crystal & symmetry & functional & electron effective mass [m0] \\
\hline
CaCSe3 & R-3c, No. 167 & DFT (PBEsol) & 0.77 \\